DFT results

Calculations on Sc2InAlN4 (No. 47) (at 15 GPa) with GGA-PBEsol yield a unit cell dimension a of 3.039 angstrom, a lattice parameter b of 4.363 angstrom, a c lattice constant of 6.150 angstrom, a theoretical density of 5.860 g/cm^3, a mean distance to the closest neighbouring atom of 2.109 angstrom and a shortest Sc–neighbor distance in the first coordination shell of 2.132 angstrom.